{"compound": "YbBi2O4I", "space_group": "P4/mmm", "system": "neutral oxygen vacancy defect (v_O), supercell size: 32 atoms, reference: pure elements", "method": "TM", "remark": "doubtful: it includes the strain energy of another functional's geometry", "E_form [eV]": -0.01}